Computed values

bare GaP(110), etch step (*P)2(*PBr)GaBr → the surface without it + GaBr(g) (GaBr leaving; once the site has reacted with 1 Br2), 1.25 nm² cell / rev-vdW-DF2//r2SCAN+rVV10 (remark: not checked against measurements; a spin crossing wasn't calculated; a structure isn't fully relaxed; it's only for a move to another site; its electronic state is in doubt; the saddle may be that of another motion) / kinetic barrier: 2.51 eV / reverse activation barrier relative to the adsorbed products: 1.14 eV
β-Ga2O3(010), hydroxylated, terminal OH 5.8 nm⁻², bridging OH 5.8 nm⁻², reaction O-SnMe(NMe2)2* + H2O → O-SnMe(NMe2)(OH)* + HNMe2 (co-reactant's ligand exchange; following O-H* + SnMe(NMe2)3 → O-SnMe(NMe2)2* + HNMe2; the grafted Sn is bonded to one O and one OH of the surface), 1.37 nm² cell / ωB97M-V//r2SCAN+rVV10 (remark: r2SCAN+rVV10 missed its lab check on barriers; a higher saddle may lie on the way; the barrier may be largely the molecule's release from another site) / activation energy from the adsorbed state: 0.95 eV / apparent barrier referenced to separated reactants: 0.16 eV / Ea,rev (from adsorbed products): 0.70 eV
α-cristobalite SiO2(101) surface with a single-silanol density of 4.9 nm⁻², reaction O-As(OEt)2* + Sb(SiMe3)3 → O-As(OEt)(Sb(SiMe3)2)* + SiMe3(OEt) (ligand swap with a co-reactant; following O-H* + As(OEt)3 → O-As(OEt)2* + EtOH; the grafted As is bonded to one O of the surface), 1.63 nm² cell / HSE06-D3(BJ)//r2SCAN+rVV10 (remark: not checked against measurements) / activation energy from the adsorbed state: 1.79 eV / apparent barrier referenced to separated reactants: 0.71 eV / Ea,rev (from adsorbed products): 2.10 eV / Ea,overall incl. desorption (largest energy increase from any state to a later one): 1.79 eV
(0001) face of β-Si3N4 bearing 6.0 NH2 and 6.0 NH per 100 Å², reaction N-H* + Si(NCO)4 → N-Si(NCO)3* + HNCO (first ligand exchange), 1.50 nm² cell / HSE06-D3(BJ)//r2SCAN+rVV10 with a ωB97M-V cluster correction (remark: r2SCAN+rVV10 missed its lab check on barriers) / activation energy from the adsorbed state: 0.21 eV / E(TS) − E(separated reactants): -0.51 eV / Ea,rev, largest minimum-to-saddle rise: 0.63 eV / overall ΔE‡ including the desorption step (greatest rise from any state to any that follows it): 0.51 eV